Simulation summary

RS-DDH run on Li8TeSe3O16 (P2, no. 3), neutral vacancy on the Li sublattice (site 5 of 5), 28-atom cell (remark: doubtful: the cell, or its vacuum, may be too small for this result) finished: calculated largest gap near EF = 3.966 eV, calculated ε(lowest unoccupied) − ε(highest occupied) = 3.966 eV, maximum local spin moment = 0.447 μ_B
PBEsol run on Ga6Co5Fe (Immm, no. 71), (001)-oriented surface, 12.0 Å film finished: workfunction = 4.95 eV